Crystal, Space group, Theory, Result
triclinic C9H13ClN2O2, "P-1, no. 2", r²SCAN+rVV10 shifted to the HSE06 gap, refractive index at 589 nm (at 4° from a) 1.67; refractive index at 589 nm (nearly perpendicular to the ac plane) 2.04; refractive index at 589 nm (at 14° from c) 2.08
monoclinic BaAuScS3, "P21/m, no. 11", r²SCAN shifted to the HSE06 gap, refractive index at 589 nm (at 4° from c) 2.87; refractive index at 589 nm (along b) 2.90; refractive index at 589 nm (nearly perpendicular to the bc plane) 2.98
triclinic Tb5V2O12, "P-1, no. 2", r²SCAN+U shifted to the HSE06 gap, refractive index at 589 nm (at 20° from a) 1.03; refractive index at 589 nm (at 20° from c) 2.16; refractive index at 589 nm (perpendicular to the ac plane) 2.38
monoclinic C3H6NO5PZn, "P21/c, no. 14", r²SCAN+rVV10 shifted to the HSE06 gap, refractive index at 589 nm (at 35° from c) 1.59; refractive index at 589 nm (along b) 1.63; refractive index at 589 nm (at 16° from a) 1.64